First-principles data

When a free-standing 0.67 nm thick (110) film of cubic Rh (space group Fm-3m) (5-atomic-layer slab, ordered Cl adsorption on the top side at a coverage of 9.8 × 10¹⁴ atoms/cm²) is calculated with r²SCAN (remark: not checked against measurements; magnetic here, unlike the bulk, perhaps spuriously; the adsorbed atoms are so close that they probably repel and overlap), the energy of adsorption per chlorine atom from 1/2 Cl2, negative when bound, neglecting zero-point vibrations is -1.43 eV.